Calculated properties

* freestanding HfO₂ membrane with (110) faces and 7 cation layers, derived from the tetragonal P42/nmc polymorph, hkl relative to a 3.6 Å × 3.6 Å × 5.2 Å cell, unpassivated, symmetry enforced: LDA on r²SCAN+rVV10 geometries (remark: not checked against measurements; keeps its phase only while its symmetry is held) specific surface energy (mean of both faces) 2.2 J/m^2, energy with respect to the bulk monoclinic (P21/c) phase 624.9 meV per cation, absolute difference in E_vac between the top and bottom surfaces 0.00 eV
* freestanding ZrO₂ membrane with (111) faces and 2 cation layers, derived from the monoclinic P21/c polymorph, with 4 adsorbed H₂O per face in a 49 Å² surface unit cell: LDA on r²SCAN+rVV10 geometries (remark: the same calculation in r2SCAN+rVV10 missed its lab check) specific surface energy (mean of both faces, relative to the crystal and free H2O at 0 K) -0.5 J/m^2, ΔE per adsorbed H₂O with respect to the clean film (negative when adsorption is favored) -1.545 eV
* freestanding Hf₀.₅Zr₀.₅O₂ membrane with (010) faces and 8 cation layers, derived from the monoclinic P21/c polymorph, clean surfaces, Hf and Zr occupying alternate lattice planes: r²SCAN on r²SCAN+rVV10 geometries (remark: not checked against measurements) specific surface energy (mean of both faces) 1.5 J/m^2, energy with respect to the bulk monoclinic (P21/c) phase 307.9 meV per cation, absolute difference in E_vac between the top and bottom surfaces 0.03 eV
* anatase TiO₂ (112) (bulk I41/amd, free-standing slab, 6 cation layers), F substituted for O at 2 F per O, 1 O replaced per 29 Å² on each face: r²SCAN on r²SCAN+rVV10 geometries (remark: not checked against measurements) specific surface energy (mean of both faces, relative to the crystal and free HF and H2O at 0 K) 0.1 J/m^2, ΔE per O → 2 F exchange vs. the bare slab (HF in, H₂O out, negative if favorable) -1.655 eV, absolute difference in E_vac between the top and bottom surfaces 0.01 eV